DFT results

ligand-exchange pathway from WOCl4 + Si2H6 to WH(O)Cl3 + SiH3SiH2Cl in the gas phase / transition-state theory with Eckart tunneling on ωB97M-V//ωB97X-D3(BJ) (remark: not checked against measurements; part of the path wasn't followed, so the barrier may be higher) / log10 per-collision reaction probability (HPL, 100 °C): -15.6 / log10 per-collision reaction probability (HPL, 200 °C): -13.4 / log10 per-collision reaction probability (HPL, 300 °C): -12.0 / log10 per-collision reaction probability (HPL, 400 °C): -10.9
a-Al2O3 with an OH site density of 7.2 sites/nm², reaction OH* + benzotriazole → C6H4N3* + H2O, surface cell area 1.11 nm², p = 10 Pa / transition-state theory on optB88-vdW//r²SCAN+rVV10 (remark: r2SCAN+rVV10 missed its lab check on sticking probabilities; a higher saddle may lie on the way; one patch of a glass that a learned potential made; other bonds change too; the slab has a lower form) / base-10 logarithm of the reactive sticking coefficient, 250 °C: -1.0
bare Ru(0001), reaction MoO2Cl2 → MoO2Cl* + Cl* at a full inhibitor layer of pyridine (bound by pyridine → pyridine*; 2.5 per nm²), less one molecule per cell,, 1.57 nm² cell, gas at 10 Pa / transition-state theory on r²SCAN+rVV10 (remark: not checked against measurements; an upper limit; with estimated vibrations) / base-10 logarithm of the reactive sticking coefficient, 400 °C: 0.0
amorphous Si2N2O slab bearing NH2 (1.7 nm⁻²), OH (3.4 nm⁻²) and NH (3.4 nm⁻²), reaction O-H* + BCl3 → O-BCl2* + HCl, surface cell area 1.18 nm², p = 10 Pa / transition-state theory on optB88-vdW//r²SCAN+rVV10 (remark: r2SCAN+rVV10 missed its lab check on sticking probabilities; a lower path may exist; a proton moves first, over the path's highest saddle; its edge-sharing tetrahedra may be unusually reactive; one patch of a glass that a learned potential made; the slab has a lower form) / base-10 logarithm of the reactive sticking coefficient, 250 °C: 0.0
gas-phase reaction Ru(tmm)(CO)2 + Si(OH)(CH3)(OSiH3)2 → RuH(OSi(CH3)(OSiH3)2)(tmm)(CO)2, second reactant: a molecular model of a silanol beside a methyl; surface modeled: a low-k organosilicate; tmm: trimethylenemethane / transition-state theory with Eckart tunneling on ωB97M-V//ωB97X-D3(BJ) (remark: not checked against measurements; in ωB97M-V at 300 °C it's limited by the product's own Gibbs energy, so only an upper bound; the pair has a much lower bound form, so the molecule may stay on the site instead; a species has a lower, rearranged form; needs a change of spin, so may be far slower; a species is a high-lying triplet, not what would really form) / log10 of the per-collision reaction probability for the singlet pathway at 100 °C in the high-pressure limit: -24.8 / log10 of the per-collision reaction probability for the singlet pathway at 200 °C in the high-pressure limit: -20.8 / log10 of the per-collision reaction probability for the singlet pathway at 300 °C in the high-pressure limit: -18.1 / log10 of the per-collision reaction probability for the singlet pathway at 400 °C in the high-pressure limit: -16.2
ligand-exchange pathway from B(CH3)3 + Si2H6 to BH(CH3)2 + CH3SiH2SiH3 in the gas phase / transition-state theory with Eckart tunneling on ωB97M-V//ωB97X-D3(BJ) (remark: not checked against measurements) / log10 per-collision reaction probability (HPL, 100 °C): -21.7 / log10 per-collision reaction probability (HPL, 200 °C): -18.3 / log10 per-collision reaction probability (HPL, 300 °C): -16.1 / log10 per-collision reaction probability (HPL, 400 °C): -14.5
bare amorphous HfO2 surface, reaction [C2H6N]* + HfCl4 → Cl* + [C2H6N]HfCl3* at a full inhibitor layer of (dimethylamino)trimethylsilane (bound by SiMe3(NMe2) → SiC3H9* + C2H6N*; 0.8 per nm²), surface cell area 1.19 nm², p = 10 Pa / transition-state theory on ωB97M-V//r²SCAN+rVV10 (remark: not checked against measurements; a higher saddle may lie on the way; an upper limit; one patch of a glass that a learned potential made; with estimated vibrations) / base-10 logarithm of the reactive sticking coefficient, 250 °C: 0.0
gas-phase reaction MoCl5 + Si(OCH3)(OSiH3)3 → Mo(CH3O)Cl4 + SiCl(OSiH3)3, second reactant: a molecular model of a methoxy group; surface modeled: silica / transition-state theory with Eckart tunneling on ωB97M-V//ωB97X-D3(BJ) (remark: not checked against measurements) / log10 per-collision reaction probability (HPL, 100 °C): -13.0 / log10 per-collision reaction probability (HPL, 200 °C): -12.0 / log10 per-collision reaction probability (HPL, 300 °C): -11.3 / log10 per-collision reaction probability (HPL, 400 °C): -10.8
clean tungsten (110) surface, reaction [CH3S]* + MoCl5 → Cl* + [CH3S]MoCl4* at a full inhibitor layer of methanethiol (bound by MeSH → CH3S* + ½ H2; 8.1 per nm²), surface cell area 1.48 nm², p = 10 Pa / transition-state theory on rev-vdW-DF2//r²SCAN+rVV10 (remark: not checked against measurements; a lower path may exist; each molecule is taken to wait as the bound ion; from a constrained structure, not a true saddle; with estimated vibrations) / base-10 logarithm of the reactive sticking coefficient, 400 °C: -13.0
pristine (100) surface of TiN, reaction Ru(tmm)(CO)3 → Ru(tmm)(CO)2* + CO* (Ru(tmm)(CO)3 = tricarbonyl(trimethylenemethane)ruthenium) at a full inhibitor layer of CF3COOH (bound by CF3COOH → C2O2F3* + ½ H2; 5.6 per nm²), surface cell area 1.78 nm², p = 10 Pa / transition-state theory on optB88-vdW//r²SCAN+rVV10 (remark: not checked against measurements; from a constrained structure, not a true saddle; with estimated vibrations) / base-10 logarithm of the reactive sticking coefficient, 250 °C: -58.3
the gas-phase silylation SiCl(CH3)3 + SiH4 → CH3SiCl(CH3)SiH3 + CH4 / transition-state theory with Eckart tunneling on ωB97M-V//ωB97X-D3(BJ) (remark: not checked against measurements) / log10 per-collision reaction probability (HPL, 100 °C): -47.8 / log10 per-collision reaction probability (HPL, 200 °C): -38.7 / log10 per-collision reaction probability (HPL, 300 °C): -32.7 / log10 per-collision reaction probability (HPL, 400 °C): -28.4
the gas-phase silylation Ru(CH3)Cp(CO)2 + SiH4 → Ru(SiH3)Cp(CO)2 + CH4 / transition-state theory with Eckart tunneling on ωB97M-V//ωB97X-D3(BJ) (remark: not checked against measurements; part of the path wasn't followed, so the barrier may be higher) / log10 per-collision reaction probability (HPL, 100 °C): -25.9 / log10 per-collision reaction probability (HPL, 200 °C): -21.2 / log10 per-collision reaction probability (HPL, 300 °C): -18.1 / log10 per-collision reaction probability (HPL, 400 °C): -15.9
gas-phase reaction Si(CH3)3(NHSi(CH3)3) + cyclo[NHSiH2NHSiH2] → Si(CH3)3(NHSiH2NHSiH2NHSi(CH3)3), second reactant: a molecular model of a silazane ring of two Si; surface modeled: silicon nitride / transition-state theory with Eckart tunneling on ωB97M-V//ωB97X-D3(BJ) (remark: not checked against measurements; a structure keeps a stray imaginary mode) / log10 per-collision reaction probability (HPL, 100 °C): -19.1 / log10 per-collision reaction probability (HPL, 200 °C): -16.8 / log10 per-collision reaction probability (HPL, 300 °C): -15.3 / log10 per-collision reaction probability (HPL, 400 °C): -14.2
a-WO3 surface (4.1 OH nm⁻²) representing the native oxide of tungsten, reaction O-H* + HfCp(OMe)3 → O-Hf(C5H5)(OMe)2* + MeOH (HfCp(OMe)3 = (cyclopentadienyl)trimethoxohafnium), surface cell area 1.46 nm², p = 10 Pa / transition-state theory on rev-vdW-DF2//r²SCAN+rVV10 (remark: this method missed its lab check on sticking probabilities; an upper limit; no saddle was found; one patch of a glass that a learned potential made) / base-10 logarithm of the reactive sticking coefficient, 250 °C: 0.0
gas-phase reaction HfI4 + Si(OOH)(OSiH3)3 → Hf(OOSi(OSiH3)3)I3 + HI, second reactant: a molecular model of a hydroperoxide; surface modeled: silica / transition-state theory with Eckart tunneling on ωB97M-V//ωB97X-D3(BJ) (remark: not checked against measurements; another of the model's groups binds in the highest saddle, which may lie too low; overstated, as the saddle lies below the reactants) / log10 per-collision reaction probability (HPL, 100 °C): -3.6 / log10 per-collision reaction probability (HPL, 200 °C): -4.4 / log10 per-collision reaction probability (HPL, 300 °C): -4.9 / log10 per-collision reaction probability (HPL, 400 °C): -5.2
a-Ta2O5 with an OH site density of 4.7 sites/nm², reaction O-H* + Hf(NMe2)4 → O-Hf(NMe2)3* + HNMe2 (Hf(NMe2)4 = tetrakis(dimethylamido)hafnium) at a full inhibitor layer of ethanol (bound by EtOH + OH* → C2H5O* + H2O; 4.7 per nm²), less one molecule per cell,, surface cell area 1.27 nm², p = 10 Pa / transition-state theory on HSE06-D3(BJ)//r²SCAN+rVV10 (remark: not checked against measurements; an upper limit; one patch of a glass that a learned potential made; the slab has a lower form; with estimated vibrations) / base-10 logarithm of the reactive sticking coefficient, 250 °C: 0.0
NH2/NH-terminated amorphous Si3N4 (4.3 NH2/nm², 4.3 NH/nm²), reaction RuO4 → RuO4* (in which the surface's Si-N bond parts), surface cell area 1.16 nm², p = 10 Pa / transition-state theory on r²SCAN+rVV10 (remark: this method missed its lab check on sticking probabilities; an unconfirmed saddle; its edge-sharing tetrahedra may be unusually reactive; one patch of a glass that a learned potential made; the slab has a lower form; with estimated vibrations) / base-10 logarithm of the reactive sticking coefficient, 250 °C: -9.2
gas-phase reaction HN(CH3)2 + Si(OH)(OSiH3)3 → H2O + Si(OSiH3)3(N(CH3)2), second reactant: a molecular model of a lone silanol; surface modeled: silica / transition-state theory with Eckart tunneling on ωB97M-V//ωB97X-D3(BJ) (remark: not checked against measurements) / log10 per-collision reaction probability (HPL, 100 °C): -21.0 / log10 per-collision reaction probability (HPL, 200 °C): -18.2 / log10 per-collision reaction probability (HPL, 300 °C): -16.3 / log10 per-collision reaction probability (HPL, 400 °C): -15.0
the gas-phase reaction Hf(N(CH3)2)3Cp + HOSiH2OSiH2OH → Hf(OSiH2OSiH2OH)(N(CH3)2)3 + CpH, path: proton relay through the neighboring OH; second reactant: a molecular model of a pair of neighbouring silanols; surface modeled: silica / transition-state theory with Eckart tunneling on ωB97M-V//ωB97X-D3(BJ) (remark: not checked against measurements; the direct proton transfer may be lower) / log10 per-collision reaction probability (HPL, 100 °C): -19.9 / log10 per-collision reaction probability (HPL, 200 °C): -17.6 / log10 per-collision reaction probability (HPL, 300 °C): -16.0 / log10 per-collision reaction probability (HPL, 400 °C): -14.8
clean molybdenum (110) surface, reaction Mo(PhEt)2 → C16H19Mo* + H* (by C-H scission; Mo(PhEt)2 = bis(ethylbenzene)molybdenum) at a full inhibitor layer of (dimethylamino)trimethylsilane (bound by SiMe3(NMe2) → SiC5H14N* + ½ H2; 2.0 per nm²), less one molecule per cell,, surface cell area 1.54 nm², p = 10 Pa / transition-state theory on optB88-vdW//r²SCAN+rVV10 (remark: not checked against measurements; a structure isn't fully relaxed; with estimated vibrations) / base-10 logarithm of the reactive sticking coefficient, 250 °C: 0.0
ligand-exchange pathway from MoOF4 + Si2H6 to MoH(O)F3 + SiH3SiH2F in the gas phase / transition-state theory with Eckart tunneling on ωB97M-V//ωB97X-D3(BJ) (ωB97X-V for some structures) (remark: not checked against measurements) / log10 per-collision reaction probability (HPL, 100 °C): -15.7 / log10 per-collision reaction probability (HPL, 200 °C): -13.4 / log10 per-collision reaction probability (HPL, 300 °C): -11.8 / log10 per-collision reaction probability (HPL, 400 °C): -10.8
the gas-phase silylation SiHCl3 + Si2H6 → SiH3SiCl3 + SiH4 / transition-state theory with Eckart tunneling on ωB97M-V//ωB97X-D3(BJ) (remark: not checked against measurements) / log10 per-collision reaction probability (HPL, 100 °C): -42.0 / log10 per-collision reaction probability (HPL, 200 °C): -34.3 / log10 per-collision reaction probability (HPL, 300 °C): -29.3 / log10 per-collision reaction probability (HPL, 400 °C): -25.7
oxidative addition CuI(g) + HCl(g) → CuHClI(g) / transition-state theory with Eckart tunneling on ωB97M-V//ωB97X-D3(BJ) (remark: this method missed its lab check on rates; needs a change of spin, so may be far slower; may be far slower at low pressure; a path in another spin may be far faster) / log10 of the per-collision reaction probability at 100 °C for the triplet pathway in the high-pressure limit: -37.3 / log10 of the per-collision reaction probability at 200 °C for the triplet pathway in the high-pressure limit: -29.8 / log10 of the per-collision reaction probability at 300 °C for the triplet pathway in the high-pressure limit: -24.9 / log10 of the per-collision reaction probability at 400 °C for the triplet pathway in the high-pressure limit: -21.5
gas-phase oxidative addition MoCp2 + SiH2Cl2 → Mo(SiH2Cl)Cp2Cl / transition-state theory with Eckart tunneling on ωB97M-V//ωB97X-D3(BJ) (remark: this method missed its lab check on rates; needs a change of spin, so may be far slower; overstated, as the saddle lies below the reactants; may be far slower at low pressure) / log10 of the per-collision reaction probability at 100 °C for the triplet pathway in the high-pressure limit: -6.2 / log10 of the per-collision reaction probability at 200 °C for the triplet pathway in the high-pressure limit: -6.1 / log10 of the per-collision reaction probability at 300 °C for the triplet pathway in the high-pressure limit: -6.0 / log10 of the per-collision reaction probability at 400 °C for the triplet pathway in the high-pressure limit: -5.9
ligand-exchange pathway from MoOF4 + Al(CH3)3 to MoO(CH3)F3 + Al(CH3)2F in the gas phase / transition-state theory with Eckart tunneling on ωB97M-V//ωB97X-D3(BJ) (remark: not checked against measurements; overstated, as the saddle lies below the reactants) / log10 per-collision reaction probability (HPL, 100 °C): 0.0 / log10 per-collision reaction probability (HPL, 200 °C): -0.1 / log10 per-collision reaction probability (HPL, 300 °C): -0.6 / log10 per-collision reaction probability (HPL, 400 °C): -1.2
gas-phase reaction MoO2Br2 + Si(OH)(OSiH3)3 → MoO(OSi(OSiH3)3)(OH)Br2, second reactant: a molecular model of a lone silanol; surface modeled: silica / transition-state theory with Eckart tunneling on ωB97M-V//ωB97X-D3(BJ) (remark: not checked against measurements) / log10 per-collision reaction probability (HPL, 100 °C): -16.7 / log10 per-collision reaction probability (HPL, 200 °C): -15.0 / log10 per-collision reaction probability (HPL, 300 °C): -13.9 / log10 per-collision reaction probability (HPL, 400 °C): -13.0
bare Pt(111), reaction [C4H9S]* + HfCl4 → Cl* + [C4H9S]HfCl3 at a full inhibitor layer of butanethiol (bound by BuSH → C4H9S* + ½ H2; 5.4 per nm²), less one molecule per cell,, 1.67 nm² cell, gas at 10 Pa / transition-state theory on rev-vdW-DF2//r²SCAN+rVV10 (remark: not checked against measurements; no saddle was found; the products lie above the transition state; with estimated vibrations) / base-10 logarithm of the reactive sticking coefficient, 250 °C: -6.6
the gas-phase reaction Ru(chd)(CO)2 + Si(NH2)4 → RuH(NHSi(NH2)3)(chd)(CO)2, second reactant: a molecular model of an amino group; surface modeled: silicon nitride; chd: 1,3-cyclohexadiene / transition-state theory with Eckart tunneling on ωB97M-V//ωB97X-D3(BJ) (remark: not checked against measurements) / log10 per-collision reaction probability (HPL, 100 °C): -16.6 / log10 per-collision reaction probability (HPL, 200 °C): -14.5 / log10 per-collision reaction probability (HPL, 300 °C): -13.1 / log10 per-collision reaction probability (HPL, 400 °C): -12.1
ligand-exchange pathway from CrO2Cl2 + AlH3 to CrH(O)2Cl + AlH2Cl in the gas phase / transition-state theory with Eckart tunneling on ωB97M-V//ωB97X-D3(BJ) (remark: not checked against measurements; overstated, as the saddle lies below the reactants; the pair may be trapped as a complex) / log10 per-collision reaction probability (HPL, 100 °C): -2.0 / log10 per-collision reaction probability (HPL, 200 °C): -2.4 / log10 per-collision reaction probability (HPL, 300 °C): -2.6 / log10 per-collision reaction probability (HPL, 400 °C): -2.8
the gas-phase silylation Si(OCH3)4 + Si2H6 → CH3OSi(OCH3)(SiH3)OCH3 + SiH3OCH3 / transition-state theory with Eckart tunneling on ωB97M-V//ωB97X-D3(BJ) (remark: not checked against measurements) / log10 per-collision reaction probability (HPL, 100 °C): -31.5 / log10 per-collision reaction probability (HPL, 200 °C): -26.1 / log10 per-collision reaction probability (HPL, 300 °C): -22.6 / log10 per-collision reaction probability (HPL, 400 °C): -20.0
homogeneous gas reaction MoCl5 + CH3 → MoCl4 + CH3Cl (abstraction route) / transition-state theory with Eckart tunneling on ωB97M-V//ωB97X-D3(BJ) (remark: not checked against measurements; overstated, as the saddle lies below the reactants) / log10 per-collision reaction probability (HPL, 100 °C): -5.4 / log10 per-collision reaction probability (HPL, 200 °C): -5.3 / log10 per-collision reaction probability (HPL, 300 °C): -5.2 / log10 per-collision reaction probability (HPL, 400 °C): -5.2
gas-phase reaction MoCl5 + Si(CH3)(OSiH3)3 → Mo(CH3)Cl4 + SiCl(OSiH3)3, second reactant: a molecular model of a methyl; surface modeled: a low-k organosilicate / transition-state theory with Eckart tunneling on ωB97M-V//ωB97X-D3(BJ) (remark: not checked against measurements) / log10 per-collision reaction probability (HPL, 100 °C): -26.9 / log10 per-collision reaction probability (HPL, 200 °C): -22.8 / log10 per-collision reaction probability (HPL, 300 °C): -20.2 / log10 per-collision reaction probability (HPL, 400 °C): -18.2